Formula	Case	Functional	Remark	Ea along [-101], with any defect formation energy included [eV]	Ea along [1-21], with any defect formation energy included [eV]
Mg transport along the coincidence interface of Cu(111) with Ti(0001)	heterointerface cell of 4:3 surface cells at 30°, Ti lattice strained to fit by -0.6% and -0.6%	DFT (r2SCAN)	this method missed its lab check; an idealized interface	1.61	1.61